compound & space group & theory & result \\
\hline
Sr$_2$Ag$_2$IrO$_6$ & C2/m, monoclinic & r2SCAN & formation energy -1.44 eV per atom \\
MnCo & Cm, monoclinic & r2SCAN & formation energy -0.09 eV per atom \\
hexagonal ErCo3B2 & #191 & r2SCAN & permittivity at 633 nm (ε1) -1.2; permittivity at 633 nm (ε2) 20 \\
YPdZn & Cmcm, orthorhombic & r2SCAN & colour CIELAB (L*) 81; colour CIELAB (a*) -1; colour CIELAB (b*) 17; colour CIELAB (C*) 17 \\
Ca$_3$RhO$_6$ & R$\bar{3}$, rhombohedral & HSE06 & computed least direct gap 1.70 eV \\
SrYAlS4 & P21/m & r2SCAN & distance to the next valence band 0.37 eV \\
Tl$_2$U$_3$NpO$_{12}$ & R$\bar{3}$m, rhombohedral & r2SCAN+U & electrons per atom (filled shells, O 2p) 4.5; band centre from the valence band top (filled shells, O 2p) -2.83 eV \\
Fe$_3$Ni$_6$Ga & P2$_1$/m, monoclinic & r2SCAN & field gradient Vzz (Ga) 2.24 ×10²¹ V/m²; field gradient's asymmetry (Ga) 0.82; quadrupole coupling size (Ga) 9.26 MHz; highest NQR line (Ga) 5.12 MHz \\
Y$_2$Rh$_3$Zn & R$\bar{3}$m, rhombohedral & r2SCAN & mean interband ε2 from 800 to 2500 nm 41 \\
CsCuUTe$_3$ & Cmcm, orthorhombic & r2SCAN+rVV10 & shear modulus 15.4 GPa; Young's modulus 38.6 GPa; Poisson ratio 0.25; density 6.52 g/cm³; hydrostatic bulk modulus 24.0 GPa; universal anisotropy index 1.1 \\
C15 TbMn$_2$ & - & r2SCAN & interband ε2 (0.5 eV) 46; interband ε2 (0.75 eV) 40; interband ε2 (1 eV) 36; interband ε2 (1.25 eV) 33; interband ε2 (1.5 eV) 30; interband ε2 (2 eV) 15 \\
MnGeO4 & I41md & r2SCAN+U & nearest neighbours (Ge–O) 1.87 Å; nearest neighbours (Mn–O) 1.89 Å \\
Ge$_3$SiO$_8$ & P3$_2$21, trigonal & r2SCAN & shear modulus 31.0 GPa; Young's modulus 74.8 GPa; Poisson ratio 0.21; density 3.88 g/cm³; hydrostatic bulk modulus 41.4 GPa; universal anisotropy index 0.52 \\
Li2(OH)At & Pnma & r2SCAN & quadrupole coupling size (O) 7.77 MHz; highest NQR line (O) 2.33 MHz; field gradient Vzz (H) 4.26 ×10²¹ V/m²; field gradient's asymmetry (H) 0.00; quadrupole coupling size (H) 0.295 MHz; highest NQR line (H) 0.221 MHz \\
Ti$_6$Zn$_2$CN & Fm$\bar{3}$m, cubic & r2SCAN & bulk modulus 167 GPa \\
Zr$_4$AuZn$_5$ & C2/m, monoclinic & r2SCAN & elastic constant (C11) 162 GPa; elastic constant (C12) 104 GPa; elastic constant (C13) 74.6 GPa; elastic constant (C22) 193 GPa; elastic constant (C23) 70.1 GPa; elastic constant (C33) 206 GPa \\